| compound | space group | case | theory | calculated band gap [eV] |
|---|---|---|---|---|
| cubic CoAuCuIn(110) surface | No. 216 | 4.3 Å film | AM05 | 0.00 |